| compound | case | theory | remark | shortest edge of the pseudocubic cell [Å] | middle edge of the pseudocubic cell [Å] | longest edge of the pseudocubic cell [Å] |
|---|---|---|---|---|---|---|
| Sc,Mo co-doped antipolar orthorhombic Pbca ZrO2 with 12.5% Sc and 6.25% Mo on the cation sites | stress-free, one quasi-random Zr26Sc4Mo2O64 cell | DFT-r2SCAN | not checked against measurements | 5.030 | 5.081 | 5.253 |
| Pca2₁ HfO2 with 12.5% Ti on the cation sites | clamped to the polar phase's (001) plane at -2% biaxial strain, in its own lowest orientation, one quasi-random Hf28Ti4O64 cell | DFT (LDA) | not checked against measurements | 4.838 | 5.053 | 5.172 |
| tetragonal (P42/nmc) ZrO2 with S on 1.56% of the anion sites | stress-free, Zr32O63S cell | DFT-r2SCAN | not checked against measurements; the tetragonal cell has distorted in this method | 5.125 | 5.128 | 5.277 |
| Pca2₁ Hf0.5Zr0.5O2 with 6.25% Sn on the cation sites | clamped to the polar phase's (111) plane at -2% biaxial strain, in its own lowest orientation, one quasi-random Hf15Zr15Sn2O64 cell | DFT-r2SCAN | not checked against measurements | 5.020 | 5.037 | 5.224 |
| Y,Mo co-doped antipolar orthorhombic Pbca HfO2 with 6.25% Y and 3.12% Mo on the cation sites | stress-free, one quasi-random Hf29Y2MoO64 cell | r²SCAN+rVV10 | not checked against measurements | 5.006 | 5.062 | 5.229 |
| Eu-substituted m-phase HfO2 (P21/c) with a Eu cation fraction of 18.8% and a compensating O-vacancy fraction of 4.69% | stress-free, one quasi-random Hf26Eu6O61 cell | DFT (LDA) | not checked against measurements | 5.145 | 5.169 | 5.273 |
| non-polar Pbcn phase of Hf0.75Zr0.25O2 with 6.25% of the cations replaced by Ga and 1.56% of the O sites vacant for charge compensation | stress-free, one quasi-random Hf23Zr7Ga2O63 cell | r²SCAN+rVV10 | not checked against measurements | 4.927 | 5.176 | 5.649 |
| antipolar orthorhombic (Pbca) Hf0.5Zr0.5O2 with Ba on 3.12% of the cation sites and compensating vacancies on 1.56% of the O sites | clamped to the polar phase's (111) plane at +2% biaxial strain, in its own lowest orientation, one quasi-random Zr16Hf15BaO63 cell | DFT-r2SCAN | not checked against measurements | 5.094 | 5.151 | 5.322 |
| antipolar Pbca-Hf0.5Zr0.5O2 with 3.12% of the host cations replaced by strontium and 1.56% of the oxygen sites left vacant to compensate | clamped to the polar phase's (111) plane at -1% biaxial strain, in its own lowest orientation, one quasi-random Zr16Hf15SrO63 cell | DFT-r2SCAN | not checked against measurements | 5.025 | 5.092 | 5.249 |
| P21/c HfO2 co-doped with 3.12% Y on the cation sublattice and 1.56% H on the anion sublattice | stress-free, one quasi-random Hf31YO63H cell | DFT-PBEsol | not checked against measurements | 5.108 | 5.178 | 5.280 |
| vacancy-compensated Y-doped Pca2₁ HfO2, Y on 12.5% of cation sites and vacancies on 3.12% of O sites | clamped to the polar phase's (001) plane at 0% biaxial strain, in its own lowest orientation, one quasi-random Hf28Y4O62 cell | DFT-PBEsol | not checked against measurements | 5.055 | 5.106 | 5.239 |
| Ce-doped antipolar orthorhombic Pbca HfO2 with 12.5% of the cation sites occupied by Ce | clamped to the polar phase's (001) plane at -2% biaxial strain, in its own lowest orientation, one quasi-random Hf28Ce4O64 cell | DFT-r2SCAN | not checked against measurements | 4.983 | 5.183 | 5.283 |
| tetragonal (P42/nmc) Hf0.5Zr0.5O2 with Ca on 3.12% of the cation sites and W on 3.12% of the cation sites | stress-free, one quasi-random Hf15Zr15CaWO64 cell | DFT-PBEsol | not checked against measurements | 5.063 | 5.075 | 5.177 |
| polar orthorhombic (Pca21) ZrO2 with Zn on 3.12% of the cation sites and compensating vacancies on 1.56% of the O sites | clamped to the polar phase's (001) plane at -2% biaxial strain, in its own lowest orientation, one quasi-random Zr31ZnO63 cell | DFT-PBEsol | not checked against measurements | 4.948 | 5.146 | 5.273 |
| antipolar orthorhombic (Pbca) HfO2 with Sr on 6.25% of the cation sites and compensating vacancies on 3.12% of the O sites | clamped to the polar phase's (001) plane at -2% biaxial strain, in its own lowest orientation, one quasi-random Hf30Sr2O62 cell | r²SCAN+rVV10 | not checked against measurements | 4.921 | 5.153 | 5.250 |
| Ca-doped antipolar o-ZrO2 (Pbca), Ca on 3.12% of cation sites, 1.56% compensating and 3.12% uncompensated V_O as fractions of O sites | stress-free, one quasi-random Zr31CaO61 cell | DFT (LDA) | not checked against measurements | 4.988 | 5.029 | 5.210 |